With DD-PBE0 on HSE06 geometries, we obtain for Au on Si's site in α-quartz SiO2 (space group P3221) (charge 0, spin 1/2, about C1 symmetry, nucleus: O with 1 Si at 1.65 Å and 1 Au at 1.88 Å, with the most spin) (remark: the sign means little, as η is near 1) a quadrupole coupling eQVzz/h of ¹⁷O of -8.75 MHz.
Calculations on N on O's site in monoclinic HfO2 (space group P21/c) (charge +2, spin 1/2, on the O site with 3 Hf at a mean 2.08 Å, about C1 symmetry, nucleus: O with 1 N at 1.39 Å and 3 Hf at 2.26 to 2.28 Å, 1.39 Å from the atom with the most spin) with r2SCAN on HSE06 geometries yield a quadrupole coupling eQVzz/h of ¹⁷O of -11.7 MHz and a net spin on the atom (in its Voronoi cell) of 0.116 electrons.
With r2SCAN on HSE06 geometries, we obtain for the C_Al–H_i pair in sapphire (Al2O3) (charge +1, spin 1/2, about C1 symmetry, nucleus: O with 1 C at 1.40 Å and 1 Al at 1.99 Å, 1.4 Å from the atom with the most spin) (remark: this charge is never the stable one) a quadrupole coupling eQVzz/h of ¹⁷O of -8.60 MHz and a net spin on the atom (in its Voronoi cell) of 0.057 electrons.
With r2SCAN on HSE06 geometries, we obtain for the V_Ga–V_O pair in monoclinic GaInO4Zn (space group #10) (Ga and Zn ordered in rows, charge 0, spin 1/2, on the O site with 2 Ga and 2 Zn at a mean 1.99 Å, about C1 symmetry, nucleus: O with 2 Ga at 1.88 to 2.17 Å and 2 Zn at 1.99 to 2.00 Å, 2.55 Å from the atom with the most spin) (remark: the sign means little, as η is near 1) a quadrupole coupling eQVzz/h of ¹⁷O of -2.62 MHz.